DFT results

aminated monoclinic HfO$_2$(001) (3.8 bridging NH$_2$/nm², 3.8 bridging OH/nm²) after adsorption of 3.8 HF/nm², surface unit cell of 1.05 nm² by r2SCAN+rVV10 (remark: a rebuilt layer, which a real surface needn't reach; from a provisional projection; the starting surface has a lower form) → mean ICOHP of the intact back bonds to N, O before the modification (surface Hf bonded to 1 F of the added atoms) -4.70 eV, mean ICOHP of the intact back bonds to N, O after the modification (surface Hf bonded to 1 F of the added atoms) -4.59 eV
amorphous indium gallium oxide with an atomic In:Ga ratio of 1:5, Ga atom (neighbours O at 1.80, 1.83, 1.88 and 1.89 Å; nearest metal Ga at 3.05 Å; 4.66 Å from the defect) at an O vacancy (charge +1; the missing O was bonded to 3 Ga; nearest metals Ga at 1.8 Å, Ga at 1.8 Å, Ga at 2.1 Å, Ga at 3.6 Å and Ga at 3.7 Å) by HSE06 on r2SCAN geometries (remark: not checked against measurements; a learned potential made the glass; this method's Ga and In couplings were 30 to 70% too small in two measured radicals; the isotropic part lacks core polarization; this form is never the stable one in HSE06) → ⁶⁹Ga isotropic HFC constant 79.2 MHz, smallest-magnitude ⁶⁹Ga A-tensor principal value 76.8 MHz, principal ⁶⁹Ga hyperfine coupling constant of intermediate magnitude 77.3 MHz, largest-magnitude principal component of the gallium-69 hyperfine interaction 83.3 MHz
OH-covered wurtzite CoO(0001) (5.7 bridging OH/nm²) as a model for the native oxide on Co, reaction [C4H9S]* + MoCl5 → Cl* + [C4H9S]MoCl4 at a full inhibitor layer of butanethiol (bound by BuSH + OH* → C4H9S* + H2O; 5.7 per nm²), less one molecule per cell,, 1.40 nm² surface unit cell by r2SCAN+rVV10 (remark: not checked against measurements; in the adsorbed product the ligand only bridges to the surface; other bonds change too) → ΔE$_r$ for forming the adsorbed products from the non-interacting reactants -1.37 eV
antipolar Pbca-ZrO$_2$ with 6.25% of the host cations replaced by titanium, 0 GPa, Zr$_{30}$Ti$_2$O$_{64}$ quasirandom supercell, single configuration by r2SCAN+rVV10 → effective coordination number (ECN) of Ti 6.4, mean bond length around Ti 2.044 Å, effective coordination number (ECN) of Zr 6.8, mean bond length around Zr 2.147 Å, effective coordination number (ECN) of O 3.4, mean bond length around O 2.136 Å